Within PBE+D3(BJ), α-tin(II) oxide (biaxial ε∥ = +2.4%, (001) plane) is found to have a strain energy of 9.311 meV per atom and a ⟨σ∥⟩ (tension positive) of 3.644 GPa.
A 2D slab of AlCl3 (aluminium trichloride) (under an in-plane biaxial strain of -1%) was studied in PET-MAD-S 1.6+D3(BJ) (machine-learned potential), where its strain energy equals 1.462 meV per atom and its mean normal membrane stress (tension positive) equals -0.626 N/m.
Within CHGNet 0.3.0 (machine-learned potential), orthorhombic ZnSiN2 [Pna21] (-1% uniaxial strain along [010]) is found to have a strain energy of 0.705 meV per atom and a uniaxial normal stress (compression negative) of -2.139 GPa.
Within DFT-LDA, PbSnSeTe [P4/mmm] (+3% biaxial strain in the (001) plane, other dimensions held) is found to have a strain energy of 21.89 meV per atom and a ⟨σ∥⟩ (tension positive) of 3.692 GPa.
trigonal HgZn2SeTe2 [P3m1, no. 156] (biaxial ε∥ = +1.5%, (10-10) plane) was studied in Stillinger-Weber (force field), where its strain energy equals 3.262 meV per atom and its ⟨σ∥⟩ (tension positive) equals 1.243 GPa.
orthorhombic CrMnO4 [Cmmm, no. 65] (ε_[100] = -2.25%, uniaxial) was studied in PET-OMat-S (machine-learned potential), where its strain energy equals 6.283 meV per atom and its uniaxial normal stress (compression negative) equals -9.276 GPa.
Within PET-OMat-S (machine-learned potential), cubic lanthanum aluminium oxide ((111) plane strained biaxially by +2%, remaining dimensions unchanged) is found to have a strain energy of 12.64 meV per atom and a ⟨σ∥⟩ (tension positive) of 8.737 GPa.
monoclinic Pt2PdNiSi4 [Pm, no. 6] (biaxial ε∥ = -1.5%, (001) plane) was studied in MACE-MPA-0 (machine-learned potential), where its strain energy equals 4.742 meV per atom and its ⟨σ∥⟩ (tension positive) equals -3.622 GPa.
Within SevenNet-l3i5 (machine-learned potential), tetragonal Y2Sc5GaN8 [P4/mmm, no. 123] (biaxial ε∥ = +2%, (001) plane) is found to have a strain energy of 10.05 meV per atom and a ⟨σ∥⟩ (tension positive) of 6.252 GPa.
ZrTiSi2 [P21/m] (+1.6% biaxial strain in the (001) plane, other dimensions held) was studied in MACE-MPA-0 (machine-learned potential), where its strain energy equals 8.993 meV per atom and its ⟨σ∥⟩ (tension positive) equals 5.325 GPa.
Within rev-vdW-DF2, rhombohedral Ca2NBr (calcium nitride bromide) [R-3m, no. 166] (biaxial ε∥ = +2.25%, (0001) plane) is found to have a strain energy of 8.905 meV per atom and a ⟨σ∥⟩ (tension positive) of 3.087 GPa.
Within GFN1-xTB (tight binding), 4H-carborundum (biaxial ε∥ = -1.5%, (0001) plane) is found to have a strain energy of 8.017 meV per atom and a ⟨σ∥⟩ (tension positive) of -7.747 GPa.